At the r2SCAN+rVV10 level, a surface Ge atom (bonded to 3 Ge, and to Zr of the adsorbate; 0.2 Å above the adsorbate-free surface's top heavy atom) beside the adsorbed product of the step Ge-H* + Zr(NMe2)4 → Ge-Zr(NMe2)3* + HNMe2 on 2×1-reconstructed Ge(100) slab with both atoms of every dimer singly H-terminated (coverage 0.78 × 10¹⁴ cm⁻²) (remark: the product may have lower forms) shows a smallest bonded Ge–Ge distance of 2.48 Å, a longest Ge–Ge bond length of 2.54 Å and a surface–adsorbate Ge–Zr bond length of 2.83 Å.